Calculated properties

Crystal & Case & Theory & Remark & Net Bader charge on the adsorbate [e] & Work function change on adsorption [eV] & Highest harmonic wavenumber of the adsorbate [cm-1] \\
\hline
CH$_{2}$ on EtCp-precovered Ru(0001) (1.9 EtCp/nm²) & 1.59 nm² of surface per periodic cell & rev-vdW-DF2 & - & -0.50 & -0.05 & 2935 \\
CHOH on O/Mo(110) at an O precoverage of 10.7 atoms/nm² & 1.12 nm² of surface per periodic cell & rev-vdW-DF2 & the layer has a lower arrangement that the search missed & -0.66 & -0.41 & 3444 \\